First-principles data

At the TASK on r2SCAN+rVV10 geometries level, a wurtzite Al₀.₆₇Sc₀.₃₃N(0001) capacitor with short-circuited Rh(110) electrodes (8 cation monolayers, chemically ordered with zigzag rows of the minor cation, single-domain state, abrupt contacts to fcc Rh strained onto the film) (remark: not checked against measurements; the electrode is strained by up to 5.0%) shows an electric field in the film perpendicular to the interfaces (positive in the polarisation direction) of -5.9 MV/cm.
At the HSE06 ΔSCF on r2SCAN+rVV10 geometries level, a C atom (in C8H11O2Si; bonded to H and 2 C; one of 5 alike) of the adsorbed product of the step O-H* + SiPh(OMe)3 → O-SiPh(OMe)2* + MeOH on amorphous SiO₂ surface with OH at an areal density of 4.1 nm⁻² (coverage = 0.69/nm2) (remark: its lab check passed, but had no case like this; one small patch, and a learned potential made the glass; the surface is metastable, as it has a lower form; the product may have lower forms) shows a C 1s BE (vs. E_vac of the adsorbate-free surface, one-point calibration to experiment) of 289.84 eV.
According to transition-state theory on r2SCAN+rVV10, the reaction aniline → NHPh* + H* (by N-H scission) on bare Cu(111) (0.88 nm² cell, gas at 10 Pa) (remark: this method missed its lab check on sticking probabilities) has an Arrhenius activation energy at 250 °C, relative to the adsorbed state of 1.00 eV, a log10 of the attempt frequency for reaction from the adsorbed state in s⁻¹ at 250 °C of 12.5, a log10 of the forward rate constant from the adsorbed state (s⁻¹) at 250 °C of 2.9, a log10 of the rate constant of the reverse reaction in s⁻¹ at 250 °C of 5.4 and a log10 of the reactive sticking coefficient at 250 °C of -3.9.
At the DD-r2SCAN level, the Hf_Si defect in β-silicon nitride [No. 176] (lowest-energy structure taken separately for each charge) (remark: not checked against measurements) shows a (0/-1) charge transition level above the VBM of 5.33 eV, a ∂(ε(0/-1) − E_VBM)/∂P of 9 meV/GPa and a d(EC − ET)/dp, 0/-1 level of 5 meV/GPa.
According to r2SCAN+rVV10 on rescaled rev-vdW-DF2 geometries, substitutional I at the Mo site 3.1 Å below the Si-terminated (112) surface of tetragonal MoSi₂ (remark: the same calculation in rev-vdW-DF2 missed its lab check on pure metals; metastable, as a structure with a displaced host atom lies over 1 eV lower) has a substitution energy of I for Mo (I referenced to gas-phase HI minus ½ H₂, Mo to solid Mo) of 7.49 eV.
According to LAK ΔSCF on r2SCAN geometries, a Ga atom (neighbours O at 1.80, 1.83, 1.87 and 1.91 Å; nearest metal In at 2.93 Å) in amorphous multicomponent oxide with In, Ga and Zn cations in a mole ratio of 4:2:3 (pristine, quenched model 6) (remark: not checked against measurements; a learned potential made the glass) has a Ga 2p core-level binding energy shift relative to the Ga average in the defect-free film of 0.11 eV.
At the DD-RSH-CAM level, As on P's site in zinc-blende GaP [F-43m] shows an only stable charge state of 0.00 e.
At the DD-PBE0 on HSE06 geometries level, the Ruᵢ defect in diamond cubic silicon [No. 227] (charge 0, spin 1, about Td symmetry, nucleus: Si with 4 Si at 2.33 to 2.39 Å and 1 Ru at 2.44 Å, 2.44 Å from the atom with the most spin, mean of 4 alike) shows an atomic spin population (Voronoi partitioning) of 0.121 electrons.
According to rev-vdW-DF2, Ru(cyclo[C(CHCH3)CHCHCHCHCH])(chd) adsorbed on Ru(0001) (chd: 1,3-cyclohexadiene) has a total net Bader charge summed over the adsorbate atoms of -0.74 e, an adsorption-induced work function shift Δφ for a surface area of 1.59 nm² per adsorbate of -1.27 eV and a highest adsorbate normal-mode frequency (harmonic approximation) of 3072 cm⁻¹.
At the LAK on r2SCAN geometries level, an O atom (bonded to 1 In and 2 Ga; 3.97 Å from the defect) at an O vacancy holding two H (charge 0; as two H on metals; the missing O was bonded to 1 In, 1 Ga and 1 Zn; nearest metals Zn at 2.6 Å, In at 2.6 Å, Ga at 2.7 Å, Zn at 2.9 Å and Zn at 3.2 Å) in InGaZnO₄ (amorphous, low density, 5.53 g/cm³) (remark: such values missed their lab check; a learned potential made the glass) shows a C_Q(¹⁷O) of 5.16 MHz.
At the PBEsol level, Al₀.₆₇Sc₀.₃₃N in the NaCl (B1) structure containing 4.17% lutetium on the metal sites (relaxed lattice parameters and positions (zero stress), one Al₃₀Sc₁₆Lu₂N₄₈ SQS, no configurational averaging) (remark: the same calculation in r2SCAN+rVV10 missed its lab check) shows a ΔE vs. wurtzite (B4) of 39.0 meV per formula unit.
At the r2SCAN+rVV10 level, the reaction O-H* + WF6 → O-WF5* + HF on TiN(111) with θ(O) = 1 at the next N sites and θ(H) = 1/3 on top of the O (0.93 nm² surface unit cell) (remark: this method missed its lab check on barriers) shows an apparent activation energy relative to the separated reactants of -0.34 eV.
At the optB88-vdW//r2SCAN+rVV10 level, the reaction B2H6 → B2H5* + H* on buckled-dimer p(2×2) phase of the clean (100) face of germanium (1.28 nm² surface unit cell) (remark: not checked against measurements; other bonds change too) shows a reaction energy to the adsorbed products, relative to the separated reactants of -0.93 eV.
According to r2SCAN, a Ga atom (bonded to 4 O; 3.71 Å from the defect) at interstitial H (charge -1; as H on metal; nearest metals In at 1.7 Å, Ga at 2.5 Å, Ga at 2.6 Å, Ga at 3.3 Å and Ga at 3.3 Å) in amorphous multicomponent oxide with In, Ga and Zn cations in a mole ratio of 2:2:1 (remark: not checked against measurements; a learned potential made the glass; the structure isn't a minimum in HSE06; usually not the lowest form at this charge; without the cell's charged background, about 0.2 eV higher per unit of positive charge; with the core hole its sign may differ) has a ΔEB(Ga 1s, initial state) with respect to the pristine-film Ga average of -0.10 eV and a defect-induced initial-state shift in the Ga 1s binding energy of the same atom of -0.10 eV.
At the rev-vdW-DF2 level, the CH₃CH₂CH adsorbate on a Sc/Si-terminated ScSi(010) slab (bulk axes c < a < b) shows a minimum bond length from adsorbed-species carbon to surface silicon of 1.95 angstrom, a minimum bond length from adsorbed-species carbon to surface scandium of 2.37 angstrom, a minimum bond length from adsorbed-species hydrogen to surface scandium of 2.29 angstrom, a maximum C-H bond length within the adsorbate of 1.12 angstrom and an internal C-C bond length of the adsorbate of 1.54 angstrom.
At the r2SCAN+rVV10 level, the 8-formula-unit anatase TiO₂ cell containing 1 Dy_Ti and 1 F_O (configuration: lowest energy found, stress: zero, space group: Cm, axes: ideal anatase with a ≤ b) (remark: not checked against measurements; the anatase cell is probably only metastable) shows an a-axis length of 3.775 angstrom, a unit cell parameter b of 3.817 angstrom, a c lattice parameter of 10.036 angstrom, a volume per f.u. of 36.14 Å³ and a largest departure of a unit-cell angle from 90° of 0.6 degrees.
According to r2SCAN+rVV10//rev-vdW-DF2, the elementary step SiHI₂* → SiI₂* + H* on the Ru/Si-terminated (110) surface of RuSi in the CsCl structure type (remark: the same calculation in rev-vdW-DF2 missed its lab check) has a forward barrier Ea,fwd, referenced to the adsorbed reactant of 0.85 eV.
At the rev-vdW-DF2 level, the reaction Co(iPr-amd)2* + H* → Co(iPr-amd)* + HiPr-amd* on Co/Si-terminated CoSi(100) (HiPr-amd: N,N'-diisopropylacetamidine, iPr-amd: N,N'-diisopropylacetamidinate) (remark: this method missed its lab check; close to its periodic image, so may depend on the cell's size; the barrier may be far too high, as the path may not begin at the reactant's lowest pose) shows an Ea relative to separately adsorbed reactants of 1.17 eV.
At the r2SCAN (VASP) level, substitutional In solute on the Al site at a coherent (111) twin boundary in aluminum (Al) [No. 225] (remark: this method missed its lab check) shows a change in fault energy per 1% of sites, estimated for a dilute random solid solution of -1.4 mJ/m².
At the r2SCAN+rVV10 level, the reaction Si-O + NH3 → Si-NH2 + H-O of one molecule with one Si-O bond in amorphous Si2N2O (at one 1.64 Å bond picked as typical, with the attacked Si bonded to 1 O and 3 N, and the leaving O to 2 Si at an angle of 114° to the bond) (remark: barely checked against measurements; a learned potential made the glass; other bonds change too; probably about 0.2 eV too low, to judge by coupled cluster on molecules; includes the molecule's move from another atom, where it may react more easily; the attacked bond doesn't fully break) shows an energy barrier relative to the most stable pre-reaction complex at the bond of 2.47 eV.
At the HSE06-D3(BJ)//r2SCAN+rVV10 level, the etch reaction MgF2(s) + 2 CO(g) → MgF2(CO)2(g) of MgF₂ bulk phase [P42/mnm] (remark: only r2SCAN+rVV10 has a lab check's verdict) shows an energy of the overall reaction per atom removed of 3.39 eV.
At the scalar-relativistic r2SCAN level, an isolated neutral Ga–Ta atom pair (in the lowest electronic state located) shows an energy of the next electron configuration found above the lowest at 0.35 Å separation of 0.06 eV, an energy of the next electron configuration found above the lowest at 0.6 Å separation of 0.15 eV, an energy of the next electron configuration found above the lowest at 0.7 Å separation of 0.38 eV, an energy of the next electron configuration found above the lowest at 0.8 Å separation of 0.02 eV, an energy of the next electron configuration found above the lowest at 0.9 Å separation of 0.51 eV and an energy of the next electron configuration found above the lowest at 1 Å separation of 0.69 eV.
According to r2SCAN-D4//PBE0-D3(BJ), the gas-phase reaction Pt(MeCp)(CH3)3 → Pt(CH3)2 + cyclo[C(CH3)CH(CH3)CHCHCH] (remark: the same calculation in ωB97M-V missed its lab check on main-group barriers) has an enthalpy of activation at 298 K for a single step of 191.0 kJ mol⁻¹.
At the ωB97M-V/SMD//B3LYP-D4 level, the transition state in the aqueous cleavage of the Si-C bond of Si(CH2SiH3)2(OH)-CH2SiH3 (a cluster model of SiC or SiCO) by water (3 further explicit waters, in pure water, direct path with no adduct; at this point: Si-O forms, Si-C breaks and H transfer) shows a Wiberg bond index (WBI) for the Si-C bond to the departing group of 0.17, an IAO charge on the central Si atom of 1.66 e, an IAO partial charge of the leaving carbon atom of -1.19 e and a Wiberg bond index of the forming Si–O bond of 0.52.
At the r2SCAN level, polar orthorhombic HfO₂ (space group Pca2₁) ((001) film, +3% biaxial strain, single domain, axis 1 = long axis, axis 3 ∥ P (fluorite reference)) (remark: not checked against measurements) shows an effective d33 of a film clamped by its substrate, along the film normal of -7.92 pm/V.
According to HSE06 (relaxed in HSE06), interstitial hydrogen in amorphous indium gallium zinc oxide (In:Ga:Zn = 2:1:3) (electron chemical potential at the CBM, ½H₂ as the reservoir) (remark: a learned potential made the glass; not checked against measurements) has a std. dev. of formation energy over sites, q = +1 of 0.22 eV and a formation energy standard deviation across sites (charge -1, -1 state restricted to the hydride) of 0.31 eV.
According to HSE06-D3//r2SCAN+rVV10, monomeric trimethylaluminum on bare AlN(10-10) (1.08 intact molecules per nm²) (remark: not checked against measurements; at best metastable, as a reacted form is lower in r2SCAN+rVV10) has an adsorption energy referenced to half a gas-phase Al2Me6 dimer of -2.72 eV.
At the HSE06 on r2SCAN geometries level, a Zn atom (bonded to 5 O at 1.96 to 2.24 Å) in amorphous multicomponent oxide with In, Ga and Zn cations in a mole ratio of 2:1:2 (pristine, quenched model 2) (remark: such values missed their lab check; a learned potential made the glass) shows a ⁶⁷Zn NMR quadrupolar coupling parameter C_Q of -21.9 MHz.
At the ωB97M-V/C-PCM//B3LYP-D4 level, the Si-Ge oxidation reaction of SiH₂F-GeH₃ (a molecular model of SiGe) with aqueous peroxyacetic acid (3 extra explicit H2O, [etchant] = 1 M, multistep oxidation pathway) (remark: this method missed its lab check; in ωB97M-V/SMD it lies below a neighboring minimum, so is no barrier from that side) shows a Gibbs energy of activation for TS1 measured from the separated reactants (Si-O formation and H transfer, 25 °C) of 43.0 kJ mol⁻¹.
At the transition-state theory on optB88-vdW//r2SCAN+rVV10 level, the reaction Mo(MeCp)(CO)2(NO) → O* + C8H7MoNO2* (Mo(MeCp)(CO)2(NO) = dicarbonyl(methylcyclopentadienyl)(nitrosyl)molybdenum) at a full inhibitor layer of acetic acid (bound by AcOH → C2H3O2* + ½ H2; 7.4 per nm²), less one molecule per cell, on clean (110) facet of W (A = 1.48 nm², P = 10 Pa) (remark: not checked against measurements; a product has no bond to the surface, and might desorb; its electronic state is in doubt; with estimated vibrations) shows a log10 of the rate constant of the reverse reaction in s⁻¹ at 250 °C of -11.6.
According to transition-state theory on optB88-vdW//r2SCAN+rVV10, tetrakis(dimethylamido)hafnium adsorbed on a full inhibitor layer of butanethiol (bound by BuSH → C4H9S* + ½ H2; 6.1 per nm²), less one molecule per cell, on clean (0001) facet of Co (1.47 nm² surface unit cell) (remark: not checked against measurements; with estimated vibrations) has a decadic logarithm of the molecular desorption rate constant in s⁻¹ at 150 °C of 10.9 and a decadic logarithm of the molecular desorption rate constant in s⁻¹ at 250 °C of 12.4.
At the LAK on r2SCAN geometries level, an O atom (bonded to 2 In, 1 Ga and 1 Zn; 3.17 Å from the defect) at an O vacancy (charge 0; the missing O was bonded to 3 In and 1 Ga; nearest metals In at 1.5 Å, In at 1.9 Å, Ga at 2.4 Å, In at 2.8 Å and Zn at 3.2 Å) in amorphous In-Ga-Zn oxide (In:Ga:Zn = 2:1:1) (remark: such values missed their lab check; a learned potential made the glass; includes a lasting rearrangement of the glass) shows a C_Q(¹⁷O) of 3.46 MHz.